DFT results

crystal; space group; system; method; G0W0 band gap starting from r2SCAN+U [eV]; spin-conserving Eg^dir (G0W0/r²SCAN+U) [eV]; spin splitting of the conduction band minimum from G0W0 on top of r2SCAN+U [eV]; valence band edge spin splitting (G0W0 on r2SCAN+U) [eV]
MoO6V3; R3; start: r²SCAN+U; G0W0@r2SCAN+U; 1.17; 1.21; 0.00; 0.00